PBE0-D3(BJ) on r2SCAN+rVV10 geometries predicts that the reaction Si-O + HF → Si-F + H-O of one molecule with one Si-O bond in amorphous-phase Si2N2O (lowest found in a search over such bonds) (remark: barely checked against measurements; a learned potential made the glass; probably about 0.2 eV too low, to judge by coupled cluster on molecules; the molecule may have easier ways to react; the attacked bond doesn't fully break) has a transition-state energy relative to the gas-phase molecule and pristine glass of 0.17 eV.
r2SCAN+rVV10 gives the reaction HfCp2Cl2 → Hf(C5H5)2Cl* + Cl* (HfCp2Cl2 = dichlorobis(cyclopentadienyl)hafnium) at a full inhibitor layer of butanethiol (bound by BuSH → C4H9S* + ½ H2; 5.7 per nm²) on clean Ru(0001) (1.57 nm² cell) (remark: not checked against measurements; a surface atom is drawn up, over an unknown barrier; from a constrained structure, not a true saddle; the inhibitors move aside, over an unknown barrier) a transition-state level, with the zero of energy at the separated reactants of 5.30 eV, a ΔE‡ (from the adsorbed state) of 5.87 eV and an increase in TS energy caused by the inhibitor, relative to the uninhibited surface, each at its best site of 7.54 eV.
r2SCAN+rVV10 gives the reaction Zr-O + H2O → Zr-OH + H-O of one molecule with one Zr-O bond in amorphous-phase ZrO2 (at one 1.99 Å bond picked for a low transition state, with the attacked Zr bonded to 6 O, and the leaving O to 2 Zr at an angle of 119° to the bond) (remark: barely checked against measurements; a learned potential made the glass; other bonds change too; probably about 0.2 eV too low, to judge by coupled cluster on molecules; the search is unsure in glasses with a metal; the attacked bond doesn't fully break) a transition-state energy relative to the gas-phase molecule and pristine glass of -0.38 eV and an Ea (from the molecule's lowest state next to the bond) of 0.16 eV.
optB88-vdW//r2SCAN+rVV10 gives the reaction MoOF4 → MoF4* + O* at a full inhibitor layer of butanethiol (bound by BuSH → C4H9* + S* + ½ H2; 2.7 per nm²), less one molecule per cell, on bare W(110) (1.48 nm² cell) (remark: not checked against measurements) a transition-state level, with the zero of energy at the separated reactants of -3.49 eV, a ΔE‡ (from the adsorbed state) of 0.05 eV, an increase in TS energy caused by the inhibitor, relative to the uninhibited surface, each at its best site of 0.14 eV and an E(adsorbed products) − E(separated reactants) of -3.72 eV.
rev-vdW-DF2 on r2SCAN+rVV10 geometries gives the reaction Si-N + NH3 → Si-NH2 + H-N of one molecule with one Si-N bond in hydrogenated amorphous silicon carbonitride (SiCN:H) with 39% H (modelled as Si36N22C28H54) (at one 1.72 Å bond picked as typical, with the attacked Si bonded to 3 N and 1 C, and the leaving N to 1 H and 2 Si at angles of 118° and 128° to the bond) (remark: barely checked against measurements; the glass is a bond-switching model; other bonds change too; probably about 0.2 eV too low, to judge by coupled cluster on molecules; the highest of 2 saddles) a transition-state energy relative to the gas-phase molecule and pristine glass of 2.94 eV and an Ea (from the molecule's lowest state next to the bond) of 2.53 eV.
optB88-vdW//r2SCAN+rVV10 predicts that the reaction [C6H6N]* + Ru(C6H6)(chd) → [C6H6N]Ru(C6H6)* + chd (Ru(C6H6)(chd) = (benzene)(1,3-cyclohexadiene)ruthenium) at a full inhibitor layer of aniline (bound by aniline → C6H6N* + ½ H2; 4.5 per nm²) on clean TiN(100) surface (1.78 nm² cell) (remark: not checked against measurements; from a constrained structure, not a true saddle) has a transition-state level, with the zero of energy at the separated reactants of 4.81 eV and a ΔE‡ (from the adsorbed state) of 5.51 eV.
HSE06-D3(BJ)//r2SCAN+rVV10 gives the reaction N-H* + HfCp2Cl2 → N-Hf(C5H5)2Cl* + HCl (HfCp2Cl2 = dichlorobis(cyclopentadienyl)hafnium) on amorphous Si3N4 with 4.3 NH2 and 4.3 NH per nm² (1.16 nm² cell) (remark: r2SCAN+rVV10 missed its lab check on barriers; its edge-sharing tetrahedra may be unusually reactive; one patch of a glass that a learned potential made; the slab has a lower form) a transition-state level, with the zero of energy at the separated reactants of -0.20 eV.
r2SCAN+rVV10 predicts that the reaction O-H* + Hf(NMe2)4 → O-Hf(NMe2)3* + HNMe2 (Hf(NMe2)4 = tetrakis(dimethylamido)hafnium) at a full inhibitor layer of trimethoxy(propyl)silane (bound by Si(nPr)(OMe)3 + H* → SiC5H13O2* + CH4O; 2.8 per nm²), less one molecule per cell, on amorphous SiO2 with 4.1 OH per nm² (1.45 nm² cell) (remark: not checked against measurements; one patch of a glass that a learned potential made; the slab has a lower form) has a transition-state level, with the zero of energy at the separated reactants of -0.81 eV, a ΔE‡ (from the adsorbed state) of 0.08 eV, an E(adsorbed products) − E(separated reactants) of -1.91 eV and a ΔE_rxn (separated reactants → separated products) of -1.16 eV.
r2SCAN+rVV10 gives the reaction C6H4N3* + H2 → benzotriazole + H* at a full inhibitor layer of benzotriazole (bound by benzotriazole + OH* → C6H4N3* + H2O; 3.6 per nm²) on amorphous Al2O3 with 7.2 OH per nm² (1.11 nm² cell) (remark: this method missed its lab check on layers' densities and losses; one patch of a glass that a learned potential made; other bonds change too; the slab has a lower form) a transition-state level, with the zero of energy at the separated reactants of 1.41 eV, an E(adsorbed products) − E(separated reactants) of 0.40 eV, a ΔE_rxn (separated reactants → separated products) of 1.85 eV and a byproduct desorption energy, E_des of 1.45 eV.
r2SCAN+rVV10 predicts that the reaction O-H* + HfCp2Me2 → O-Hf(C5H5)Me2* + CpH (HfCp2Me2 = bis(cyclopentadienyl)dimethylhafnium) at a full inhibitor layer of trimethoxy(propyl)silane (bound by Si(nPr)(OMe)3 + H* → SiC5H13O2* + CH4O; 2.5 per nm²), less one molecule per cell, on amorphous HfO2 surface bearing 6.7 OH groups per nm² (1.19 nm² cell) (remark: not checked against measurements; from a constrained structure, not a true saddle; one patch of a glass that a learned potential made) has a transition-state level, with the zero of energy at the separated reactants of 1.85 eV, a ΔE‡ (from the adsorbed state) of 2.89 eV and an increase in TS energy caused by the inhibitor, relative to the uninhibited surface, each at its best site of 1.88 eV.
rev-vdW-DF2//r2SCAN+rVV10 gives the reaction MoCl5 → MoCl4* + Cl* at a full inhibitor layer of 3-hexyne (bound by hexyne → C6H9* + ½ H2; 3.0 per nm²), less one molecule per cell, on clean Pt(111) (1.67 nm² cell) (remark: not checked against measurements; an unconfirmed saddle) a transition-state level, with the zero of energy at the separated reactants of -0.84 eV, a ΔE‡ (from the adsorbed state) of 0.69 eV and an increase in TS energy caused by the inhibitor, relative to the uninhibited surface, each at its best site of 1.51 eV.
r2SCAN+rVV10 gives the reaction Hf(NMe2)4 → Hf(NMe2)3* + NMe2* (Hf(NMe2)4 = tetrakis(dimethylamido)hafnium) at a full inhibitor layer of ethanol (bound by EtOH → C2H5O* + ½ H2; 5.9 per nm²) on clean Mo(110) (1.54 nm² cell) (remark: not checked against measurements) a transition-state level, with the zero of energy at the separated reactants of 2.34 eV, a ΔE‡ (from the adsorbed state) of 2.97 eV and an increase in TS energy caused by the inhibitor, relative to the uninhibited surface, each at its best site of 5.54 eV.
HSE06-D3(BJ)//r2SCAN+rVV10 predicts that the reaction C6H6N* + H2O → aniline + OH* at a full inhibitor layer of aniline (bound by aniline + OH* → C6H6N* + H2O; 3.6 per nm²) on wurtzite CoO(0001) with 5.7 bridging OH per nm² (a model of cobalt's native oxide) (1.40 nm² cell) (remark: r2SCAN+rVV10 missed its lab check on layers' densities and losses) has a transition-state level, with the zero of energy at the separated reactants of -0.53 eV, an E(adsorbed products) − E(separated reactants) of -0.55 eV, a ΔE_rxn (separated reactants → separated products) of 0.41 eV, a reaction energy from the separated reactants to the separated products, with the surface annealed of -0.04 eV and a byproduct desorption energy, E_des of 0.96 eV.
rev-vdW-DF2//r2SCAN+rVV10 gives the reaction O-H* + Hf(NMe2)4 → O-Hf(NMe2)3* + HNMe2 (Hf(NMe2)4 = tetrakis(dimethylamido)hafnium) at a full inhibitor layer of butanethiol (bound by BuSH + OH* → C4H9S* + H2O; 3.1 per nm²) on amorphous Ta2O5 surface bearing 4.7 OH groups per nm² (1.27 nm² cell) (remark: not checked against measurements; from a constrained structure, not a true saddle; one patch of a glass that a learned potential made; the slab has a lower form) a transition-state level, with the zero of energy at the separated reactants of -0.41 eV and a ΔE‡ (from the adsorbed state) of 0.79 eV.
optB88-vdW//r2SCAN+rVV10 gives the reaction AlMe2(OiPr) → AlMe(OiPr)* + Me* (AlMe2(OiPr) = isopropoxodimethylaluminium) at a full inhibitor layer of acetic acid (bound by AcOH → C2H3O2* + ½ H2; 6.7 per nm²) on clean Cu(111) (1.48 nm² cell) (remark: not checked against measurements; a higher saddle may lie on the way; an unconfirmed saddle; the inhibitors move aside, over an unknown barrier) a transition-state level, with the zero of energy at the separated reactants of 0.51 eV, a ΔE‡ (from the adsorbed state) of 1.17 eV and an increase in TS energy caused by the inhibitor, relative to the uninhibited surface, each at its best site of 1.30 eV.